First-principles data

formula; space group; case; method; result; experiment
NbFeSn; F-43m; -; r2SCAN meta-GGA; "density 8.09 g/cm³; energy above competing phases 86 meV/atom; cohesive energy 4.81 eV/atom; states at Fermi level 0.34 per eV per atom"; -
Al2VSi2O8; P-3; -; r2SCAN+U; "density 3.14 g/cm³; energy above competing phases 37 meV/atom"; -
BiCu2InTe4; R-3m; -; r2SCAN+rVV10; "density 6.74 g/cm³; energy above competing phases 79 meV/atom; cohesive energy 3.12 eV/atom; states at Fermi level 0.08 per eV per atom"; -
BiSb; C2/m; -; r2SCAN+D4; "density 8.07 g/cm³; energy above competing phases 47 meV/atom; states at Fermi level 0.11 per eV per atom"; BiSb (R-3m): density = 8.392 g/cm³ (284.15 K, specific gravity of Bi-Sb alloy)
Sr2LaCoO5; Pmma; -; r2SCAN+U; "density 5.94 g/cm³; energy above competing phases 11 meV/atom"; -
Co2Ga3; P-3m1; -; r2SCAN meta-GGA; "density 8.06 g/cm³; energy above competing phases 33 meV/atom; cohesive energy 3.76 eV/atom; states at Fermi level 0.62 per eV per atom"; -
FeF3; P63/m; -; r2SCAN+U; "density 3.51 g/cm³; energy above competing phases 78 meV/atom"; FeF3 (R-3c): density = 3.52 g/cm³ (293 K)
ZrV2S5; C2/m; -; r2SCAN+rVV10; "density 3.84 g/cm³; energy above competing phases 50 meV/atom; cohesive energy 5.31 eV/atom"; -
Cd2PCl; P-4m2; -; r2SCAN+rVV10; "density 4.52 g/cm³; energy above competing phases 55 meV/atom; cohesive energy 2.45 eV/atom"; -
Hf2CO4; C2/m; spin polarization neglected; r2SCAN+rVV10; "density 8.77 g/cm³; cohesive energy 7.75 eV/atom; states at Fermi level 0.017 per eV per atom"; -
LaYSiS5; P4/nmm; -; r2SCAN+rVV10; "density 4.09 g/cm³; energy above competing phases 196 meV/atom; cohesive energy 5.28 eV/atom"; -
Hf4PtSi5; P21/m; -; r2SCAN meta-GGA; "density 10.36 g/cm³; energy above competing phases 135 meV/atom; cohesive energy 6.18 eV/atom; states at Fermi level 0.27 per eV per atom"; -
Li3CaCuTe3; R3m; -; r2SCAN+rVV10; "density 4.44 g/cm³; energy above competing phases 38 meV/atom; cohesive energy 3.46 eV/atom"; -
NbNi3P3; Pmmn; spin polarization neglected; r2SCAN+rVV10; "density 6.57 g/cm³; cohesive energy 5.15 eV/atom; states at Fermi level 0.372 per eV per atom"; -
CoTa2O6; Pbcn; -; r2SCAN+U; "density 8.35 g/cm³; energy above competing phases 7 meV/atom"; -
Co3Ni3Cu; Pmma; -; r2SCAN meta-GGA; "density 9.18 g/cm³; energy above competing phases 57 meV/atom; cohesive energy 4.54 eV/atom; states at Fermi level 0.74 per eV per atom"; -